HSE06 ΔSCF on r²SCAN+rVV10 geometries run on α-Al2O3(0001) chlorinated to 5.1 terminal Cl and 5.1 bridging OH per nm², C atom (in C2H5Zn; bonded to 3 H and C) of the adsorbed product of the step O-H* + ZnEt2 → O-ZnEt* + C2H6, surface concentration Γ = 0.73 nm⁻² (remark: its lab check passed, but had no case like this; the product may have lower forms) finished: C 1s binding energy (referenced to the vacuum level of the adsorbate-free surface, calibrated to one measured line) = 289.92 eV
PBEsol ΔSCF on r²SCAN+rVV10 geometries run on α-cristobalite SiO2(101) with 4.9 single silanols per nm², C atom (in C5H14OSbSiTe; bonded to 3 H and C) of the adsorbed product of the step O-Sb(OEt)2* + Te(SiMe3)2 → O-Sb(OEt)(Te(SiMe3))* + SiMe3(OEt) (earlier: Sb(OEt)3 binds at O-H and loses OEt as EtOH), coverage 0.61 per nm² (remark: its lab check passed, but had no case like this; the product may have lower forms; less sure, as electrons probably drifted into a level that the hole pulls down) finished: C 1s binding energy (referenced to the vacuum level of the adsorbate-free surface, calibrated to one measured line) = 290.27 eV
PBEsol ΔSCF on r²SCAN+rVV10 geometries run on hydroxylated monoclinic ZrO2(-111), with 4.5 bridging OH per nm², C atom (in C11H19O2; bonded to 3 H and C; one of 6 alike) of reacted 2,2,6,6-tetramethyl-3,5-heptanedione (enol) (split into C11H19O2 (on Zr) and H (on O)), coverage 0.56 per nm² (remark: its lab check passed, but had no case like this; other products may be lower) finished: C 1s binding energy (referenced to the vacuum level of the adsorbate-free surface, calibrated to one measured line) = 289.50 eV
r²SCAN ΔSCF on r²SCAN+rVV10 geometries run on surface-fluorinated monoclinic HfO2(001) bearing 7.6 bridging fluorine atoms per square nanometer, C atom (in C4F5; bonded to 2 C and F) of reacted hexafluorobutadiene (split into C4F5 (on Hf and O) and F (on Hf)), surface concentration Γ = 0.95 nm⁻² (remark: its lab check passed, but had no case like this; one of several forms of this termination; the surface is metastable, as it has a lower form; other products may be lower) finished: C 1s binding energy (referenced to the vacuum level of the adsorbate-free surface, calibrated to one measured line) = 293.29 eV